Calculated properties

HSE gives La2W3O12 [C2/c] a theoretical band gap of 5.38 eV.
HSE predicts that Mg2NbN3 [P21/c] has a theoretical band gap of 2.22 eV.
HSE gives Cs3PbCl7 [P4/mbm] a theoretical band gap of 2.04 eV.
HSE predicts that MoHg7As7P6 [R3] has a theoretical band gap of 0.39 eV.